When a (100)-oriented slab of AlCaPt (thickness t ≈ 7 Å) is calculated with hybrid DFT (HSE06), the density of states within about 0.2 eV of the Fermi level is 0.559 states/eV per atom.

We ran v2-sregTM on the (010) AgAu₃Sr₂ surface (space group Cm) (9.4 Å slab) and found that its density of states within about 0.2 eV of the Fermi level is 0.403 states/eV per atom.

We ran DFT (r2SCAN) on a (110) film of Sr4Ca3 (about 10 Å thick ({110} on the underlying cubic axes), with Y for the outermost Ca) and found that its density of states within about 0.2 eV of the Fermi level is 1.670 states/eV per atom.

When Sc5Sb4Se (space group Immm) is calculated with DFT (r2SCAN), the density of states within about 0.2 eV of the Fermi level is 0.258 states/eV per atom.